{"compound": "zinc-blende CdTe", "space_group": "F-43m", "system": "Re on Cd's site, net spin 1 μB at charge +2 and 0 μB at charge +1", "method": "r2SCAN", "remark": "this method missed its lab check", "(+2/+1) CTL above the VBM [eV]": 0.18, "(+2/+1) CTL below the CBM [eV]": 1.00}
{"compound": "rhombohedral GaInZnO4", "space_group": "#160", "system": "O-site N, Wyckoff 3a site, 3-fold coordinated by Ga, mean neighbour distance 1.91 Å", "method": "HSE06", "remark": "not converged with the cell's size; a charge may not be stable; the host's gap may be too narrow; not checked against measurements", "(+1/0) CTL above the VBM [eV]": 0.09}
{"compound": "free-standing hexagonal BN monolayer with one B atom replaced by Zr", "method": "dielectric-dependent range-separated hybrid r²SCAN", "remark": "such values missed their lab check", "(+1/0) CTL above the VBM [eV]": 3.19, "absolute (+1/0) transition level (vacuum level = 0) [eV]": -4.66}
{"compound": "tetragonal TiSrO3", "space_group": "#140", "system": "Ti-site Au, spin-polarized, total moment 1 μB at charge state 0 and 0 μB at charge state -1", "method": "HISS", "remark": "one charge is never the lowest (negative U); depends on the cell's size; may include a distortion of the host itself; this method missed its lab check", "(0/-1) CTL above the VBM [eV]": 2.17, "(0/-1) CTL below the CBM [eV]": 1.89}